Simulation summary

compound	symmetry	system	functional	remark	phonon-induced electrical resistivity parallel to the basal plane at 300 K [uOhm cm]	ρph(300 K) along c [uOhm cm]	λ	mean free path le of conduction electrons at 300 K [nm]
Al2Ga3Sc	P-3m1, no. 164	-	DFT (r2SCAN)	-	15.61	33.24	0.302	14.01
AuHfNiTi	P4mm, no. 99	at the lattice parameters of TiTaNiAu	DFT (PBEsol)	-	13.96	20.57	0.238	8.452
Ag2LaPd4	I4/mmm, no. 139	-	DFT (r2SCAN)	-	19.19	21.83	0.312	10.59
AgAu2Mg3	P4/mmm, no. 123	-	DFT (r2SCAN)	-	6.018	6.600	0.342	16.67
Cu2Ge4MoTi	P4mm, no. 99	-	DFT (r2SCAN)	doubtful	78.10	72.48	0.241	5.729
Hf3NbCN2	I4mm	-	DFT (r2SCAN)	-	43.14	42.06	0.520	4.133
PtRu	P-3m1, no. 164	at the lattice parameters of RuNi	DFT (r2SCAN)	-	10.25	13.34	0.599	5.453
AgGaV	P4/nmm, no. 129	-	DFT (r2SCAN)	-	13.58	146.4	0.357	7.982
AlNiZr	P63/mmc, no. 194	-	DFT (r2SCAN)	-	40.67	21.64	0.506	4.817
CuGeHf	P4/nmm, no. 129	-	DFT (r2SCAN)	-	11.59	12.84	0.246	12.34
PdRh5	P4/mmm, no. 123	-	DFT (PBEsol)	-	6.982	8.584	0.392	6.067
WNbSi2	P4mm	-	DFT (r2SCAN)	-	18.64	85.49	0.374	7.019
Al4Pt2Rh	R-3m, no. 166	-	DFT (r2SCAN)	-	3.709	8.229	0.103	51.64
Pd4W	I4/m, no. 87	-	DFT (r2SCAN)	-	29.17	22.25	0.343	5.332
Be2Ru	P63/mmc, no. 194	-	DFT (PBEsol)	-	41.07	36.15	0.625	2.986
Nb5As2P3	P-6m2	-	DFT (PBEsol)	doubtful	33.87	14.84	0.086	20.83